gas-phase reaction MgCp(NHMe) → MgCp + NHMe | a collision-limit estimate on r2SCAN-D4//PBE0-D3(BJ) (remark: not checked against measurements) | log10 of an upper bound on the high-pressure rate constant in s⁻¹ at 200 °C -13.4 | log10 of an upper bound on the high-pressure rate constant in s⁻¹ at 300 °C -8.0 | log10 of an upper bound on the high-pressure rate constant in s⁻¹ at 400 °C -4.1
the gas-phase reaction In(dmae)3 → In(dmae)2 + dmae, dmae: 2-dimethylaminoethoxo | a collision-limit estimate on ωB97M-V//PBE0-D3(BJ) (remark: not checked against measurements) | log10 of an upper bound on the high-pressure rate constant in s⁻¹ at 200 °C -16.9 | log10 of an upper bound on the high-pressure rate constant in s⁻¹ at 300 °C -10.2 | log10 of an upper bound on the high-pressure rate constant in s⁻¹ at 400 °C -5.4
gas-phase reaction AlBr2 → AlBr + Br | a collision-limit estimate on r2SCAN-D4//PBE0-D3(BJ) (remark: not checked against measurements) | log10 of an upper bound on the high-pressure rate constant in s⁻¹ at 200 °C -13.9 | log10 of an upper bound on the high-pressure rate constant in s⁻¹ at 300 °C -8.8 | log10 of an upper bound on the high-pressure rate constant in s⁻¹ at 400 °C -5.3
the gas-phase reaction [ScBr3]2 → 2 ScBr3 | a collision-limit estimate on CCSD(T)//PBE0-D3(BJ) (remark: not checked against measurements) | log10 of an upper bound on the high-pressure rate constant in s⁻¹ at 200 °C -4.2 | log10 of an upper bound on the high-pressure rate constant in s⁻¹ at 300 °C -0.2 | log10 of an upper bound on the high-pressure rate constant in s⁻¹ at 400 °C 2.7
gas-phase reaction Mo(NEtMe)6 → Mo(NEtMe)5 + NEtMe | a collision-limit estimate on ωB97M-V//PBE0-D3(BJ) (remark: not checked against measurements; the functionals disagree widely) | log10 of an upper bound on the high-pressure rate constant in s⁻¹ at 200 °C 10.9 | log10 of an upper bound on the high-pressure rate constant in s⁻¹ at 300 °C 12.9
gas-phase reaction W(NMe2)6 → W(NMe2)5 + NMe2 | a collision-limit estimate on r2SCAN-D4//PBE0-D3(BJ) (remark: not checked against measurements) | log10 of an upper bound on the high-pressure rate constant in s⁻¹ at 200 °C -4.6 | log10 of an upper bound on the high-pressure rate constant in s⁻¹ at 300 °C 0.0 | log10 of an upper bound on the high-pressure rate constant in s⁻¹ at 400 °C 3.1
the gas-phase reaction SiCl(OH)3 → Si(OH)3 + Cl | a collision-limit estimate on PBE0-D3(BJ) (remark: not checked against measurements) | log10 of an upper bound on the high-pressure rate constant in s⁻¹ at 200 °C -36.2 | log10 of an upper bound on the high-pressure rate constant in s⁻¹ at 300 °C -26.9 | log10 of an upper bound on the high-pressure rate constant in s⁻¹ at 400 °C -20.3
gas-phase reaction SiCl2(NHMe2) → SiCl2 + HNMe2 | a collision-limit estimate on PBE0-D3(BJ) (remark: not checked against measurements) | log10 of an upper bound on the high-pressure rate constant in s⁻¹ at 200 °C 5.2 | log10 of an upper bound on the high-pressure rate constant in s⁻¹ at 300 °C 7.5 | log10 of an upper bound on the high-pressure rate constant in s⁻¹ at 400 °C 9.2
gas-phase reaction SiH3(OEt) → SiH3 + OEt | a collision-limit estimate on r2SCAN-D4//PBE0-D3(BJ) (remark: not checked against measurements) | log10 of an upper bound on the high-pressure rate constant in s⁻¹ at 200 °C -27.7 | log10 of an upper bound on the high-pressure rate constant in s⁻¹ at 300 °C -19.5 | log10 of an upper bound on the high-pressure rate constant in s⁻¹ at 400 °C -13.8
gas-phase reaction SnMe(NMe2)3 → SnMe(NMe2)2 + NMe2 | a collision-limit estimate on PBE0-D3(BJ) (remark: not checked against measurements) | log10 of an upper bound on the high-pressure rate constant in s⁻¹ at 200 °C -4.9 | log10 of an upper bound on the high-pressure rate constant in s⁻¹ at 300 °C -0.4 | log10 of an upper bound on the high-pressure rate constant in s⁻¹ at 400 °C 2.7
the gas-phase reaction SiH2(NHtBu)2 → SiH2(NHtBu) + NHtBu | a collision-limit estimate on PBE0-D3(BJ) (remark: not checked against measurements) | log10 of an upper bound on the high-pressure rate constant in s⁻¹ at 200 °C -23.0 | log10 of an upper bound on the high-pressure rate constant in s⁻¹ at 300 °C -15.3 | log10 of an upper bound on the high-pressure rate constant in s⁻¹ at 400 °C -9.9
gas-phase reaction SnMe3(NH2) → SnMe3 + NH2 | a collision-limit estimate on PBE0-D3(BJ) (remark: not checked against measurements) | log10 of an upper bound on the high-pressure rate constant in s⁻¹ at 200 °C -16.7 | log10 of an upper bound on the high-pressure rate constant in s⁻¹ at 300 °C -10.7 | log10 of an upper bound on the high-pressure rate constant in s⁻¹ at 400 °C -6.5
the gas-phase reaction GeH2F2 → GeH2F + F | a collision-limit estimate on r2SCAN-D4//PBE0-D3(BJ) (remark: not checked against measurements) | log10 of an upper bound on the high-pressure rate constant in s⁻¹ at 200 °C -41.1 | log10 of an upper bound on the high-pressure rate constant in s⁻¹ at 300 °C -30.9 | log10 of an upper bound on the high-pressure rate constant in s⁻¹ at 400 °C -23.7
gas-phase reaction BCl3(OMe2) → BCl3 + Me2O | a collision-limit estimate on PBE0-D3(BJ) (remark: not checked against measurements; at the collision or kT/h limit) | log10 of an upper bound on the high-pressure rate constant in s⁻¹ at 200 °C 13.0
gas-phase reaction In(iBu)Cl2 → InCl2 + iBu | a collision-limit estimate on CCSD(T)//PBE0-D3(BJ) (remark: not checked against measurements) | log10 of an upper bound on the high-pressure rate constant in s⁻¹ at 200 °C -8.8 | log10 of an upper bound on the high-pressure rate constant in s⁻¹ at 300 °C -3.7 | log10 of an upper bound on the high-pressure rate constant in s⁻¹ at 400 °C -0.2
the gas-phase reaction AlMe2(SiMe3) → AlMe2 + SiMe3 | a collision-limit estimate on PBE0-D3(BJ) (remark: not checked against measurements) | log10 of an upper bound on the high-pressure rate constant in s⁻¹ at 200 °C -12.4 | log10 of an upper bound on the high-pressure rate constant in s⁻¹ at 300 °C -7.2 | log10 of an upper bound on the high-pressure rate constant in s⁻¹ at 400 °C -3.5
gas-phase reaction Sn(SMe)4 → Sn(SMe)3 + SMe | a collision-limit estimate on PBE0-D3(BJ) (remark: not checked against measurements) | log10 of an upper bound on the high-pressure rate constant in s⁻¹ at 200 °C -9.6 | log10 of an upper bound on the high-pressure rate constant in s⁻¹ at 300 °C -4.4 | log10 of an upper bound on the high-pressure rate constant in s⁻¹ at 400 °C -0.8
the gas-phase reaction Hf(SiH3)Cl3 → Hf(SiH3)Cl2 + Cl | a collision-limit estimate on ωB97M(2)//PBE0-D3(BJ) (remark: not checked against measurements) | log10 of an upper bound on the high-pressure rate constant in s⁻¹ at 200 °C -40.2 | log10 of an upper bound on the high-pressure rate constant in s⁻¹ at 300 °C -30.1 | log10 of an upper bound on the high-pressure rate constant in s⁻¹ at 400 °C -23.0
gas-phase reaction TiCl3(NEtMe) → TiCl2(NEtMe) + Cl | a collision-limit estimate on ωB97M-V//PBE0-D3(BJ) (remark: not checked against measurements) | log10 of an upper bound on the high-pressure rate constant in s⁻¹ at 200 °C -25.3 | log10 of an upper bound on the high-pressure rate constant in s⁻¹ at 300 °C -17.9 | log10 of an upper bound on the high-pressure rate constant in s⁻¹ at 400 °C -12.7
gas-phase reaction WF5(OSiMe3) → WF5 + OSiMe3 | a collision-limit estimate on CCSD(T)//PBE0-D3(BJ) (remark: not checked against measurements) | log10 of an upper bound on the high-pressure rate constant in s⁻¹ at 200 °C -31.6 | log10 of an upper bound on the high-pressure rate constant in s⁻¹ at 300 °C -22.7 | log10 of an upper bound on the high-pressure rate constant in s⁻¹ at 400 °C -16.4
gas-phase reaction NH3 → NH2 + H | a collision-limit estimate on PBE0-D3(BJ) (remark: not checked against measurements) | log10 of an upper bound on the high-pressure rate constant in s⁻¹ at 200 °C -31.3 | log10 of an upper bound on the high-pressure rate constant in s⁻¹ at 300 °C -22.9 | log10 of an upper bound on the high-pressure rate constant in s⁻¹ at 400 °C -16.9
gas-phase reaction [BiCl3]2 → 2 BiCl3 | a collision-limit estimate on CCSD(T)//PBE0-D3(BJ) (remark: not checked against measurements) | log10 of an upper bound on the high-pressure rate constant in s⁻¹ at 200 °C 12.5
gas-phase reaction GaMe(NH2)2 → Ga(NH2)2 + Me | a collision-limit estimate on ωB97M-V//PBE0-D3(BJ) (remark: not checked against measurements; a structure keeps a stray imaginary mode) | log10 of an upper bound on the high-pressure rate constant in s⁻¹ at 200 °C -19.2 | log10 of an upper bound on the high-pressure rate constant in s⁻¹ at 300 °C -12.8 | log10 of an upper bound on the high-pressure rate constant in s⁻¹ at 400 °C -8.3
gas-phase reaction TiCp2H2 → TiCp2H + H | a collision-limit estimate on r2SCAN-D4//PBE0-D3(BJ) (remark: not checked against measurements) | log10 of an upper bound on the high-pressure rate constant in s⁻¹ at 200 °C -8.5 | log10 of an upper bound on the high-pressure rate constant in s⁻¹ at 300 °C -4.2 | log10 of an upper bound on the high-pressure rate constant in s⁻¹ at 400 °C -1.1
gas-phase reaction Ti(NH2)3(NMe2) → Ti(NH2)3 + NMe2 | a collision-limit estimate on r2SCAN-D4//PBE0-D3(BJ) (remark: not checked against measurements) | log10 of an upper bound on the high-pressure rate constant in s⁻¹ at 200 °C -14.8 | log10 of an upper bound on the high-pressure rate constant in s⁻¹ at 300 °C -8.9 | log10 of an upper bound on the high-pressure rate constant in s⁻¹ at 400 °C -4.7
gas-phase reaction Nb(NtBu)Et3 → Nb(NtBu)Et2 + Et | a collision-limit estimate on CCSD(T)//PBE0-D3(BJ) (remark: not checked against measurements) | log10 of an upper bound on the high-pressure rate constant in s⁻¹ at 200 °C -10.7 | log10 of an upper bound on the high-pressure rate constant in s⁻¹ at 300 °C -5.4 | log10 of an upper bound on the high-pressure rate constant in s⁻¹ at 400 °C -1.7
gas-phase reaction Zr(OMe)3(OtBu) → Zr(OMe)3 + OtBu | a collision-limit estimate on ωB97M-V//PBE0-D3(BJ) (remark: not checked against measurements) | log10 of an upper bound on the high-pressure rate constant in s⁻¹ at 200 °C -32.9 | log10 of an upper bound on the high-pressure rate constant in s⁻¹ at 300 °C -23.6 | log10 of an upper bound on the high-pressure rate constant in s⁻¹ at 400 °C -17.0
the gas-phase reaction AlCl2(OiPr) → AlCl2 + OiPr | a collision-limit estimate on CCSD(T)//PBE0-D3(BJ) (remark: not checked against measurements) | log10 of an upper bound on the high-pressure rate constant in s⁻¹ at 200 °C -34.0 | log10 of an upper bound on the high-pressure rate constant in s⁻¹ at 300 °C -24.6 | log10 of an upper bound on the high-pressure rate constant in s⁻¹ at 400 °C -18.0
the gas-phase reaction CuCl(OH2) → CuCl + H2O | a collision-limit estimate on ωB97M(2)//PBE0-D3(BJ) (remark: not checked against measurements) | log10 of an upper bound on the high-pressure rate constant in s⁻¹ at 200 °C 2.2 | log10 of an upper bound on the high-pressure rate constant in s⁻¹ at 300 °C 4.7 | log10 of an upper bound on the high-pressure rate constant in s⁻¹ at 400 °C 6.4
gas-phase reaction PbEt3 → PbEt2 + Et | a collision-limit estimate on CCSD(T)//PBE0-D3(BJ) (remark: not checked against measurements) | log10 of an upper bound on the high-pressure rate constant in s⁻¹ at 200 °C 9.5 | log10 of an upper bound on the high-pressure rate constant in s⁻¹ at 300 °C 11.2 | log10 of an upper bound on the high-pressure rate constant in s⁻¹ at 400 °C 12.4
the gas-phase reaction BMe2(OEt) → BMe2 + OEt | a collision-limit estimate on CCSD(T)//PBE0-D3(BJ) (remark: not checked against measurements) | log10 of an upper bound on the high-pressure rate constant in s⁻¹ at 200 °C -43.3 | log10 of an upper bound on the high-pressure rate constant in s⁻¹ at 300 °C -32.2 | log10 of an upper bound on the high-pressure rate constant in s⁻¹ at 400 °C -24.4
gas-phase reaction PH2(SH) → PH2 + SH | a collision-limit estimate on r2SCAN-D4//PBE0-D3(BJ) (remark: not checked against measurements) | log10 of an upper bound on the high-pressure rate constant in s⁻¹ at 200 °C -12.3 | log10 of an upper bound on the high-pressure rate constant in s⁻¹ at 300 °C -7.1 | log10 of an upper bound on the high-pressure rate constant in s⁻¹ at 400 °C -3.5